Simulation summary

When the reaction O-H* + MoCl5 → O-MoCl4* + HCl at a full inhibitor layer of aniline (bound by aniline + OH* → C6H6N* + H2O; 4.2 per nm²) on amorphous HfO$_2$ with 6.7 OH/nm² (1.19 nm² supercell, gas pressure 10 Pa) is calculated with transition-state theory on optB88-vdW//r2SCAN+rVV10 (remark: not checked against measurements; one patch of a glass that a learned potential made; the adsorbed precursor is ionized, so this holds only at about one per cell; with estimated vibrations), the log10 of the first-order rate constant for reaction of the adsorbed species, in s⁻¹, at 400 °C is -9.1. When the reaction Ru(tmm)(CO)3 → Ru(tmm)(CO)2* + CO (Ru(tmm)(CO)3 = tricarbonyl(trimethylenemethane)ruthenium) on amorphous SiO$_2$ with 4.1 OH/nm² (1.45 nm² supercell, gas pressure 10 Pa) is calculated with transition-state theory on rev-vdW-DF2//r2SCAN+rVV10 (remark: this method missed its lab check on sticking probabilities; one patch of a glass that a learned potential made; the adsorbed and transition states count from slightly different forms of the surface; the saddle may be that of another motion; the slab has a lower form; with estimated vibrations), the log10 of the first-order rate constant for reaction of the adsorbed species, in s⁻¹, at 250 °C is -4.9. We ran transition-state theory on HSE06-D3(BJ)//r2SCAN+rVV10 on the reaction O-H* + Hf(NMe2)4 → O-Hf(NMe2)3* + HNMe2 (Hf(NMe2)4 = tetrakis(dimethylamido)hafnium) at a full inhibitor layer of butylphosphonic acid (bound by BuPO3H2 + OH* → PC4H10O3* + H2O; 5.4 per nm²) on amorphous Al$_2$O$_3$ with 7.2 OH/nm² (1.11 nm² supercell, gas pressure 10 Pa) (remark: not checked against measurements; from a constrained structure, not a true saddle; one patch of a glass that a learned potential made; the reference layer relaxed to a lower form; the slab has a lower form; with estimated vibrations) and found that its log10 of the first-order rate constant for reaction of the adsorbed species, in s⁻¹, at 250 °C is -129.8. When the reaction Si-H* + SiMe3(NMe2) → Si-SiMe3* + HNMe2 (SiMe3(NMe2) = (dimethylamino)trimethylsilane) on β-Si3N4(0001) with 6.0 Si-H and 6.0 NH per nm² (1.50 nm² cell, gas at 10 Pa) is calculated with transition-state theory on ωB97M-V//r2SCAN+rVV10 (remark: r2SCAN+rVV10 missed its lab check on sticking probabilities; with estimated vibrations), the log10 of the first-order rate constant for reaction of the adsorbed species, in s⁻¹, at 250 °C is -15.4. When the reaction Mo(CO)6 → Mo(CO)5* + CO* at a full inhibitor layer of bis(dimethylamino)dimethylsilane (bound by SiMe2(NMe2)2 → SiC4H12N* + C2H6N*; 1.3 per nm²), less one molecule per cell, on bare (110) face of tungsten (1.48 nm² supercell, gas pressure 10 Pa) is calculated with transition-state theory on rev-vdW-DF2//r2SCAN+rVV10 (remark: not checked against measurements; an unconfirmed saddle; with estimated vibrations), the log10 of the first-order rate constant for reaction of the adsorbed species, in s⁻¹, at 250 °C is 12.2. We ran transition-state theory on optB88-vdW//r2SCAN+rVV10 on the reaction [C5H6O2]H* + Ru(dmpd)2 → [C5H6O2]Ru(dmpd)* + Hdmpd (Ru(dmpd)2 = bis(2,4-dimethylpentadienyl)ruthenium) at a full inhibitor layer of acetylacetone (enol) (bound by Hacac → C5H7O2* + ½ H2; 2.5 per nm²), less one molecule per cell, on bare (0001) face of ruthenium (1.57 nm² supercell, gas pressure 10 Pa) (remark: not checked against measurements; from a constrained structure, not a true saddle; with estimated vibrations) and found that its log10 of the first-order rate constant for reaction of the adsorbed species, in s⁻¹, at 250 °C is -0.2.